Simulation summary

When the band of the W-O stretch of O bonded to Mo and three W (mixed with the Mo-O stretch of O bonded to Mo and three W; the 2nd highest in wavenumber of 3 such; 2 modes per cell) at the reacting site after the step MoO2Cl* → MoO2* + Cl* (earlier: MoO2Cl2 dissociates at its bond to Cl) on clean W(110) (1.1 nm² cell) is calculated with r2SCAN+rVV10 (remark: such values missed their lab check in r2SCAN+rVV10; other bonds also changed, which the equation doesn't show; the product may have lower forms), the lowest harmonic normal-mode frequency within the band is 384 cm-1 and the highest harmonic frequency in the band is 405 cm-1.
We ran DFT-r2SCAN on a Cu–Sc defect pair (Cu_i–Sc_Hf) in monoclinic HfO2 (space group P21/c) (net spin 1 μB at charge +1 and 0 μB at charge 0) and found that its configuration coordinate displacement ΔQ for the +1/0 transition is 5.55 amu^½ Å and its maximum displacement of any atom between the q = +1 and q = 0 geometries is 0.59 Å.
When N2H4* dissociation to 2 NH2* on the Mo(110) surface covered with 12.5 CO per nm² (1.12 nm² cell) is calculated with harmonic transition-state theory on rev-vdW-DF2 (remark: this method missed its lab check on clean surfaces' barriers), the base-10 logarithm of the forward reaction rate constant in s⁻¹ at 200 °C is 0.6, the base-10 logarithm of the forward reaction rate constant in s⁻¹ at 300 °C is 2.8, the base-10 logarithm of the forward reaction rate constant in s⁻¹ at 400 °C is 4.4 and the log₁₀(k_−1/s⁻¹), reverse step, per site with θ = 1 for each reacting adsorbate, T = 300 °C is -10.7.
We ran DFT-r2SCAN on a Ga atom (bonded to 4 O; 3.96 Å from the defect) at interstitial H (charge +1; as a hydroxyl; nearest metals Ga at 2.2 Å, In at 2.6 Å, In at 2.6 Å, In at 2.7 Å and In at 2.7 Å) in non-crystalline In-Ga oxide of metal composition In:Ga = 3:1 (remark: such values missed their lab check; a learned potential made the glass) and found that its ⁷¹Ga quadrupole coupling C_Q (eQV_zz/h) is -14.4 MHz and its EFG asymmetry parameter η is 0.89.